{"formula": "trigonal InBSb2", "sg": "P3m1, trigonal", "xc": "PET-OMat-S (machine-learned potential)", "lowest optical-branch frequency at the BZ center (negative for an imaginary mode) [cm^-1]": 43.77}
{"formula": "rhombohedral beryllium silver oxide BeAg4O6", "sg": "R-3m, rhombohedral", "xc": "SevenNet-l3i5 (machine-learned potential)", "lowest optical-branch frequency at the BZ center (negative for an imaginary mode) [cm^-1]": -294.1}
{"formula": "zinc-blende BP", "sg": "F-43m", "case": "-4.5% biaxial strain in the (111) plane", "experiment": "unstrained BP (F-43m): refractive index 3.26 (at 514.5 nm, 298 K, Brewster angle); unstrained BP (zinc-blende, F-43m): electronic permittivity 8.2", "xc": "DFT-PBEsol", "lowest optical-branch frequency at the BZ center (negative for an imaginary mode) [cm^-1]": 847.0, "average high-frequency dielectric constant": 9.432, "isotropically averaged refractive index n(λ → ∞)": 3.071, "birefringence (ne − no)": 0.077}
{"formula": "orthorhombic cesium zinc sulfide Cs2ZnS2", "sg": "Ibam, orthorhombic", "xc": "PET-OMat-S (machine-learned potential)", "lowest optical-branch frequency at the BZ center (negative for an imaginary mode) [cm^-1]": 36.93}
{"formula": "hexagonal TiB2", "case": "shear strain of +1.12% between the [0001] and [1-100] directions", "xc": "SevenNet-0 (machine-learned potential)", "lowest optical-branch frequency at the BZ center (negative for an imaginary mode) [cm^-1]": 348.6}
{"formula": "PbO", "case": "sheet", "xc": "DFT-PBEsol", "lowest optical-branch frequency at the BZ center (negative for an imaginary mode) [cm^-1]": 79.50}
{"formula": "HfTiV2N4", "sg": "P2/m", "xc": "GFN1-xTB (tight binding)", "remark": "doubtful: it relaxed to a cell whose proportions differ from the given one's by over 8%", "lowest optical-branch frequency at the BZ center (negative for an imaginary mode) [cm^-1]": 103.8}
{"formula": "cubic barium silver antimonide Ba2AgSb", "sg": "Fm-3m, cubic", "case": "(110) in-plane biaxial strain of +1%", "xc": "DFT-PBE", "lowest optical-branch frequency at the BZ center (negative for an imaginary mode) [cm^-1]": 51.06}
{"formula": "TiW", "sg": "Pm-3m", "case": "+2.4% uniaxial strain along [111]", "xc": "EAM (force field)", "lowest optical-branch frequency at the BZ center (negative for an imaginary mode) [cm^-1]": 227.9}
{"formula": "rhombohedral intermetallic AgCuCoSn", "sg": "R3m, rhombohedral", "xc": "PET-OMat-S (machine-learned potential)", "lowest optical-branch frequency at the BZ center (negative for an imaginary mode) [cm^-1]": -32.43}
{"formula": "hexagonal gallium carbide GaC", "sg": "P63/mmc, hexagonal", "case": "in the unit cell of NbC", "xc": "PET-OMAD-S (machine-learned potential)", "lowest optical-branch frequency at the BZ center (negative for an imaginary mode) [cm^-1]": -27.68}
{"formula": "rhombohedral Cu3TeS3Cl", "sg": "R3m, rhombohedral", "xc": "DFT-PBE", "lowest optical-branch frequency at the BZ center (negative for an imaginary mode) [cm^-1]": 54.18}